Computed values

[PET-OMat-S (machine-learned potential)] BaSrCd4Si4 (Cm): formation energy from the elements = -0.15 eV per atom
[PBEsol] Al4CuNi3 (P4/mmm, #123): formation energy from the elements = -0.58 eV per atom